First-principles data

DFT (r2SCAN) predicts that YInAs₂O₈ (I4̄m2, #119) has a static dielectric constant ε0 of 10.1.

HSE06 with spin–orbit coupling gives n-type conduction in chalcopyrite SnMgP₂ a 900 K Seebeck coefficient when doped to 1e+18 carriers per cubic centimeter of -568 μV K⁻¹, a 900 K Seebeck coefficient when doped to 1e+19 carriers per cubic centimeter of -383 μV K⁻¹, a 900 K Seebeck coefficient when doped to 1e+20 carriers per cubic centimeter of -253 μV K⁻¹ and a 900 K Seebeck coefficient when doped to 1e+21 carriers per cubic centimeter of -146 μV K⁻¹.

hybrid DFT (HSE06) gives free holes in zircon erbium vanadate a (PF/τ)_max (300 K) of 14 ×10¹⁰ W/(m K² s), a (PF/τ)_max (600 K) of 39 ×10¹⁰ W/(m K² s) and a (PF/τ)_max (900 K) of 56 ×10¹⁰ W/(m K² s).

DFT (r2SCAN) gives SnRh₂Ca (Fm3̄m, #225) an upper limit of the phonon spectrum of 277 cm⁻¹, an average phonon frequency of 155 cm⁻¹, a θD (from mean phonon frequency) of 298 K, a maximum phonon gap width Δω_max of 97 cm⁻¹, a vibrational energy at 0 K of 28.9 meV atom⁻¹ and a specific heat at constant volume at 298 K of 0.259 kJ/(kg K).